Task: estimate the HSE06 on r²SCAN geometries result for an O atom (bonded to 2 Ga and 1 Zn at 1.87 to 1.96 Å) in amorphous form of InGaZnO4 (pristine, quenched model 8) (remark: such values missed their lab check; a learned potential made the glass).
Answer: ¹⁷O C_Q 5.17 MHz

Q: What does LAK on r²SCAN geometries give for an O atom (bonded to 1 In and 2 Zn; 2.93 Å from the defect) at an O vacancy (charge +2; the missing O was bonded to 2 In and 2 Zn; nearest metals Zn at 2.1 Å, In at 2.1 Å, In at 2.5 Å, Zn at 2.7 Å and Zn at 3.3 Å) in amorphous In-Ga-Zn-O (In:Ga:Zn = 1:1:2) (remark: such values missed their lab check; a learned potential made the glass)?
A: The ¹⁷O C_Q is 4.49 MHz.